DFT results

Formula & System & Theory & Remark & Result \\
\hline
Ru(0001)-(2×2) with 0.25 ML of O in hcp sites & W atom (in Cl4W; bonded to 4 Cl, and to O and 2 Ru of the surface) of reacted WCl6 (split into Cl4W (on O and Ru) and 2 × Cl (on Ru)), adsorbed at a surface density of 0.99 × 10¹⁴ per cm² & r2SCAN+rVV10 & other products may be lower & d_min(W–Cl) 2.33 Å; longest W–Cl bond 2.75 Å; W–O bond length to the surface 1.75 Å; smallest r(W–Ru) to a substrate atom 2.53 Å; longest W–Ru(surf) bond length 2.84 Å; height above the topmost non-hydrogen atom of the adsorbate-free surface 1.0 Å \\
adsorbate-free Mo (110) facet & W atom (bonded to 5 Cl, and to 2 Mo of the surface) of intact adsorbed WCl5, adsorbed at a surface density of 0.89 × 10¹⁴ per cm² & r2SCAN+rVV10 & at best metastable, as a reacted form is lower & d_min(W–Cl) 2.39 Å; longest W–Cl bond 2.55 Å; W–Mo bond length to the surface 2.59 Å; height above the topmost non-hydrogen atom of the adsorbate-free surface 2.2 Å \\